Task: estimate the r²SCAN result for vacancy-ordered double perovskite Cs2HfBr6 in Fm-3m, no. 225 (relaxed from Fm-3m).
Answer: mean atomic volume 36.7 Å3/atom

Q: What does BEEF-vdW give for monoclinic ordered In0.6Ga0.4Sb in Cm, no. 8?
A: The mean atomic volume is 34.6 Å3/atom.